Simulation summary

Calculations on a regular Hf-O bond near the interface of amorphous HfO2 on amorphous SiO2 (0.9 Å into the amorphous HfO2 from interface 2, total charge 0, reaction: Hf-O + H2 → Hf-H + H-O) with HISS (remark: one path at one site in one model; the bonds that change differ from those named; not checked against measurements) yield an initial-state energy, EIS, with the lone neutral site and H2 in the gas phase as the energy zero of 0.49 eV, an apparent activation energy relative to the separated neutral site and gas-phase H2 of 1.91 eV and a ΔEFS vs. neutral site + H2(g) of 1.33 eV.